Simulation summary

Crystal; System; Functional; Remark; Initial-state O 1s core-level binding energy shift relative to the O average in the defect-free film [eV]; Initial-state ΔBE(O 1s) vs. the same atom without the defect [eV]
low-density amorphous InGaZnO4 (5.24 g/cm³); "O atom (bonded to 1 In, 1 Ga and 1 Zn; 2.84 Å from the defect) at an O vacancy holding one H (charge +1; as H on metal; the missing O was bonded to 1 In, 1 Ga and 1 Zn; nearest metals Ga at 1.5 Å, Zn at 2.4 Å, In at 3.3 Å, Zn at 3.4 Å and Zn at 3.4 Å)"; r²SCAN; "not checked against measurements; a learned potential made the glass; without the cell's charged background, about 0.2 eV higher per unit of positive charge; with the core hole its sign may differ"; -0.20; 0.08